DFT results

Compound; System; Functional; Remark; Normal stress (at 21% strain) [GPa]
Sc substituting for Cu at the Σ5 (210)[001] symmetric tilt grain boundary in fcc Cu; one Sc atom per 0.14 nm² of boundary, pulled along its normal at 0 K with the lateral lattice held, 30-site bicrystal 3.6 Å across at its narrowest with boundaries 12 Å apart, strain counted from the clean bicrystal's length, tension positive; GGA-PBEsol; not fully relaxed; 8.7